DFT results

## GaInO3 [R3c], -0.8% biaxial strain in the (0001) plane
r2SCAN results
computed electronic band gap: 2.5 eV
expt.: unstrained GaInO3 (β-Ga2O3 type, C2/m): band gap = 3.3 eV (approximate)

## Al3CuLa [I4mm], on the lattice of LaAuAl3
PBE results
computed electronic band gap: 0.0 eV

## Ta2ScLaO8 [Cm], +1.5% biaxial strain in the (001) plane
PBE results
computed electronic band gap: 3.3 eV

## BAlNP [P3m1]
LDA+SOC results
computed electronic band gap: 0.0 eV

## Ti2Ag [I4/mmm]
PBE results
computed electronic band gap: 0.0 eV

## NiCo3Ge4 [R3], +0.8% biaxial strain in the (0001) plane
PBE results
computed electronic band gap: 0.0 eV

## GeSb2Se4, isolated sheet, -2% uniaxial strain in its plane, at right angles to a shortest lattice vector
HSEsol results
remark: doubtful: the step to a band edge, which was taken from another method's bands, may not hold here
computed electronic band gap: 0.3 eV

## HgLiNaTe2 [P-4m2]
PBE+D3(BJ) results
computed electronic band gap: 0.4 eV

## zinc metasilicate [R32]
PW91 results
computed electronic band gap: 3.3 eV

## SnGeSe4, isolated sheet, +1.2% biaxial strain in its plane
HSEsol results
computed electronic band gap: 0.9 eV

## Si2GeN4 [P1], +1% uniaxial strain along [010], other dimensions held
HSE06@PBE results
computed electronic band gap: 5.1 eV

## MnFeBr6 [R3], +3.6% biaxial strain in the (0001) plane, other dimensions held
rev-vdW-DF2 results
computed electronic band gap: 0.0 eV